| Formula | Case | Method | Remark | N(N–Hf)/A across the electrode/oxide interface [per nm²] | Mean N–Hf bond distance between electrode and oxide [angstrom] | N(Ti–O)/A across the electrode/oxide interface [per nm²] | Mean Ti–O bond distance between electrode and oxide [angstrom] |
|---|---|---|---|---|---|---|---|
| TiN(001)/a-HfO$_{2}$/TiN(001) sandwich structure | interface 1 | r²SCAN | one small model of the interface | 6.9 | 2.42 | 10.3 | 2.14 |